First-principles data

compound & case & functional & remark & domain wall energy density [mJ/m²] & mean barrier for sideways motion of the flat domain wall by one step [mJ/m²] \\
\hline
180° DW on (10$\bar{1}$0) in wurtzite-type Al$_{0.667}$Ca$_{0.167}$Hf$_{0.167}$N & the zigzag inversion boundary IDB*, one random arrangement of 216 sites & LDA on r2SCAN+rVV10 geometries & not checked against measurements & 138 & 358 \\